DFT results

SiGeS4 [P21, No. 4]; r2SCAN+D3(BJ); bulk modulus B 18 GPa